First-principles data

DFT (r2SCAN) run on CaZn2Ga6 in P4/mmm, no. 123 finished: real part ε_1 of the complex permittivity for 633 nm light = -29, ε_2 at 633 nm = 35
DFT (r2SCAN) run on La6Zn5Bi in Cmmm finished: real part ε_1 of the complex permittivity for 633 nm light = -6.9, ε_2 at 633 nm = 22